Computed values

monoclinic HfO2 [#14], Zr_Hf–Ba_Hf center, charge -2, atom: Zr with 7 O at 1.93 to 2.28 Å, part of the defect / HSE06 ΔSCF on r2SCAN geometries (remark: such values missed their lab check, which had only other elements) / Zr 3d core-level binding energy shift relative to substitutional Zr on the Hf site in charge state 0 -0.66 eV
a-ZrO2 on a-Al2O3, Zr atom (bonded to 7 O at 2.08 to 2.23 Å; 2.2 Å from the defect's centre; 4.0 Å into the amorphous ZrO2 from the interface) at an O vacancy (charge +2; 4.1 Å into the amorphous ZrO2 from the interface) in a stack / HSE06 ΔSCF (remark: atoms' shifts narrowly missed their lab check; one small model of the interface; includes a wider rearrangement of the stack) / Zr 3d chemical shift from the average binding energy in the bulk-like region of the amorphous ZrO2 in the absence of the defect 0.48 eV
Hf1 O4 Zr1 [#7], v_O–La_Hf center, polar orthorhombic phase, Hf and Zr in alternate (001) planes, charge +1, on the O site with 2 Hf at 2.04 to 2.13 Å and 1 Zr at 2.17 Å, atom: Zr with 6 O at 2.02 to 2.17 Å, 2.4 Å from the defect / r2SCAN ΔSCF (remark: such values missed their lab check, which had only other elements) / Zr 3d binding energy shift with respect to the pristine bulk 0.13 eV / initial-state component of the zirconium 3d XPS chemical shift, referenced to the defect-free host 0.13 eV / final-state contribution to the Zr 3d core-level shift relative to the perfect crystal 0.00 eV
O4 Si1 Zr1 [#141], H_i–v_Si center, charge -3, atom: Zr with 8 O at 1.92 to 2.38 Å, 3.5 Å from the defect / HSE06 ΔSCF on r2SCAN geometries (remark: such values missed their lab check, which had only other elements) / Zr 3d binding energy shift with respect to the pristine bulk -1.59 eV